Simulation summary

1. amorphous SiO2 with 4.1 OH per nm², reaction O-H* + InMe3 → O-InMe2* + CH4 (InMe3 = trimethylindium) at a full inhibitor layer of (dimethylamino)trimethylsilane (bound by SiMe3(NMe2) + H* → SiC3H9* + C2H7N; 2.8 per nm²), 1.45 nm² cell: ωB97M-V//r2SCAN+rVV10 (remark: not checked against measurements; one patch of a glass that a learned potential made; the slab has a lower form) transition-state energy relative to the separated reactants 0.68 eV, activation barrier relative to the adsorbed state 1.39 eV, ΔE‡ shift of the TS level by the inhibitor (inhibited − uninhibited, best site on each) 1.09 eV, reaction energy to the adsorbed products, relative to the separated reactants -0.92 eV, overall energy change of reaction from isolated reactants to isolated products -1.15 eV
2. amorphous Si₃N₄ with 4.3×10¹⁴ cm⁻² NH₂ and 4.3×10¹⁴ cm⁻² NH, reaction N-H* + Ru(EtCp)(dmpd) → N-Ru(EtCp)* + Hdmpd (Ru(EtCp)(dmpd) = (2,4-dimethylpentadienyl)(ethylcyclopentadienyl)ruthenium) at a full inhibitor layer of butanal (bound by butanal → C4H8O*; 0.9 per nm²), 1.16 nm² cell: r2SCAN+rVV10 (remark: not checked against measurements; from a constrained structure, not a true saddle; its edge-sharing tetrahedra may be unusually reactive; one patch of a glass that a learned potential made; the slab has a lower form) transition-state energy relative to the separated reactants 0.52 eV, ΔE‡ shift of the TS level by the inhibitor (inhibited − uninhibited, best site on each) 0.21 eV
3. clean (0001) surface of ruthenium, reaction Ti(NMe2)4 → Ti(NMe2)3* + NMe2* (Ti(NMe2)4 = tetrakis(dimethylamido)titanium) at a full inhibitor layer of butanethiol (bound by BuSH → C4H9S* + ½ H2; 5.7 per nm²), less one molecule per cell,, 1.57 nm² cell: rev-vdW-DF2//r2SCAN+rVV10 (remark: not checked against measurements; from a constrained structure, not a true saddle) transition-state energy relative to the separated reactants 4.82 eV, activation barrier relative to the adsorbed state 5.38 eV, ΔE‡ shift of the TS level by the inhibitor (inhibited − uninhibited, best site on each) 7.13 eV
4. bare TiN(100), reaction [C5H4N]* + Ru(EtCp)2 → EtCp* + [C5H4N]Ru(EtCp)* (Ru(EtCp)2 = bis(ethylcyclopentadienyl)ruthenium) at a full inhibitor layer of pyridine (bound by pyridine → C5H4N* + ½ H2; 4.5 per nm²), 1.78 nm² cell: r2SCAN+rVV10 (remark: not checked against measurements; from a constrained structure, not a true saddle) transition-state energy relative to the separated reactants 7.68 eV, activation barrier relative to the adsorbed state 8.38 eV
5. amorphous Al₂O₃ with 7.2 OH per 100 Å² of surface, reaction MoF6 → MoF5* + F* at a full inhibitor layer of ethanol (bound by EtOH + OH* → C2H5O* + H2O; 5.4 per nm²), less one molecule per cell,, 1.11 nm² cell: r2SCAN+rVV10 (remark: not checked against measurements; one patch of a glass that a learned potential made; the slab has a lower form) transition-state energy relative to the separated reactants 0.41 eV, activation barrier relative to the adsorbed state 1.27 eV, ΔE‡ shift of the TS level by the inhibitor (inhibited − uninhibited, best site on each) 2.21 eV
6. amorphous HfO₂ with 6.7 OH per 100 Å² of surface, reaction HfCl4 → HfCl3* + Cl* at a full inhibitor layer of 3-hexyne (bound by hexyne + H* → C6H11*; 2.5 per nm²), 1.19 nm² cell: ωB97M-V//r2SCAN+rVV10 (remark: not checked against measurements; a lower path may exist; includes a rearrangement of the surface; one patch of a glass that a learned potential made; the top may be a constrained point on the way into the layer) transition-state energy relative to the separated reactants -0.10 eV, ΔE‡ shift of the TS level by the inhibitor (inhibited − uninhibited, best site on each) 2.44 eV
7. clean (110) surface of tungsten, reaction MoCl5 → MoCl4* + Cl* at a full inhibitor layer of thiophene (bound by thiophene → C4H4S*; 2.7 per nm²), 1.48 nm² cell: rev-vdW-DF2//r2SCAN+rVV10 (remark: not checked against measurements; from a constrained structure, not a true saddle) transition-state energy relative to the separated reactants -0.85 eV, ΔE‡ shift of the TS level by the inhibitor (inhibited − uninhibited, best site on each) 5.28 eV
8. clean (110) surface of molybdenum, reaction Hf(NMe2)4 → C8H23HfN4* + H* (by C-H scission; Hf(NMe2)4 = tetrakis(dimethylamido)hafnium) at a full inhibitor layer of aniline (bound by aniline → C6H6N* + ½ H2; 2.6 per nm²), less one molecule per cell,, 1.54 nm² cell: rev-vdW-DF2//r2SCAN+rVV10 (remark: not checked against measurements) transition-state energy relative to the separated reactants -0.39 eV, activation barrier relative to the adsorbed state 0.48 eV, ΔE‡ shift of the TS level by the inhibitor (inhibited − uninhibited, best site on each) 2.43 eV, reaction energy to the adsorbed products, relative to the separated reactants -1.51 eV